## YRuPO (P4/nmm), +1% biaxial strain in the (001) plane
PBEsol results
calculated band gap: 0.00 eV

## Co<sub>5</sub>Ga<sub>3</sub> (#65)
MACE-MPA-0 (machine-learned potential) results
volume: 11.8 Å³ per atom

## auricupride (AuCu<sub>3</sub>)
HSE06 results
remark: doubtful
mean Fermi velocity: 11.62 10⁵ m/s

## HgMn3Se3Te (P3m1)
PBEsol results
remark: not the ground state
elastic constant C44: 11.47 GPa
largest spin moment on one atom: 4.404 μB
Poisson's ratio (Hill average): 0.384
longitudinal speed of sound in a polycrystal: 3.336 km/s
transverse speed of sound in a polycrystal: 1.448 km/s
elastic Debye temperature: 162.7 K

## Cu<sub>4</sub>In<sub>3</sub>Sn<sub>3</sub> (#156)
PBEsol results
remark: doubtful
density of states within about 0.2 eV of the Fermi level: 0.304 states/eV per atom

## Cd<sub>2</sub>Mg<sub>2</sub>SeTe<sub>3</sub> (#38)
HSE06 results
onset of strong absorption (10 per μm): 3.285 eV
reflectance at 589 nm: 20.78 %
refractive index at 589 nm: 2.675
extinction coefficient at 589 nm: 0.021
refractive index at 193 nm: 2.115
extinction coefficient at 193 nm: 1.858

## MgHg3Te4 (P-43m)
PBEsol results
volume: 34.2 Å³ per atom

## C<sub>3</sub>TaTi<sub>3</sub> (#63), (010)-plane biaxial strain: -1.6%
GFN1-xTB (tight binding) results
energy relative to the unstrained cell: 8.432 meV/atom
mean in-plane stress, positive in tension: -8.454 GPa

## PtSi<sub>3</sub>Sr (#107)
LAK results
calculated band gap: 0.00 eV

## As<sub>3</sub>GeZn<sub>2</sub> (#8)
HSE06 results
remark: doubtful: it includes the strain energy of another functional's geometry
formation energy: -0.15 eV per atom

## CoNi7 (Fm-3m), -1.5% biaxial strain in the (001) plane, other dimensions held
LDA results
density of states within about 0.2 eV of the Fermi level: 1.481 states/eV per atom
spin polarisation near the Fermi level: -78.95 %
largest spin moment on one atom: 1.572 μB
energy relative to the unstrained cell: 8.246 meV/atom
mean in-plane stress, positive in tension: -9.258 GPa

## AgYF4 (P4/mmm)
LDA results
volume: 13.3 Å³ per atom

## Ba<sub>4</sub>Se<sub>3</sub> (#166)
HSE06 results
bulk modulus: 27 GPa

## SrPd2In (Pmma)
vdW-DF-cx results
density of states within about 0.2 eV of the Fermi level: 0.400 states/eV per atom

## AlAsSiS (P3m1)
LDA results
volume: 21.7 Å³ per atom

## Cr<sub>3</sub>N<sub>4</sub>Nb<sub>4</sub>W (#38)
PBEsol results
calculated band gap: 0.00 eV

## vacancy-ordered double perovskite cesium platinum iodide, (111)-plane biaxial strain: -0.75%
PET-MAD-S 1.6 (machine-learned potential) results
energy relative to the unstrained cell: 0.350 meV/atom
mean in-plane stress, positive in tension: -0.179 GPa

## Cl<sub>5</sub>Rb<sub>2</sub>SeV (#107)
r²SCAN results
formation energy: -1.61 eV per atom

## ZrNb2MoB4 (R-3m)
r²SCAN results
formation energy: -0.55 eV per atom

## Ag<sub>7</sub>Au<sub>3</sub> (#12)
r2SCAN+D3(BJ)-ATM results
volume: 17.1 Å³ per atom

## Pd<sub>7</sub>Pt (#65), [001] axis strained uniaxially by +1.5%
r²SCAN results
lattice constant a: 5.490 Å
lattice constant b: 10.99 Å
lattice constant c: 3.989 Å
density: 12.97 g/cm³
mean distance to the nearest neighbour: 2.740 Å
shortest distance from Pd to its first shell of neighbours: 2.736 Å

## C<sub>7</sub>H<sub>5</sub>Cl<sub>2</sub>NO<sub>2</sub> (#2)
HSE06+D3(BJ) results
volume: 11.6 Å³ per atom

## Au<sub>4</sub>B (#166), (0001)-plane biaxial strain: -2.4%
WC results
density of states within about 0.2 eV of the Fermi level: 0.362 states/eV per atom

## Se<sub>6</sub>TeV<sub>2</sub> (#162)
BEEF-vdW results
volume: 24.3 Å³ per atom